Q: What does r²SCAN give for Sr₂Pa₂O₇ [P2₁, monoclinic]?
A: The mass per unit volume is 6.68 g/cm³, the formation energy ΔEcp relative to the most competing phases is 70 meV/atom and the E_coh per atom is 6.94 eV per atom.

Q: What does r²SCAN+rVV10 give for defect chalcopyrite CdAl₂S₄ [I4̄, tetragonal]?
A: The mass per unit volume is 3.13 g/cm³, the formation energy ΔEcp relative to the most competing phases is -29 meV/atom and the E_coh per atom is 4.17 eV per atom.
Experiment gives it a density of 3.06 g/cm³ (thiogallate).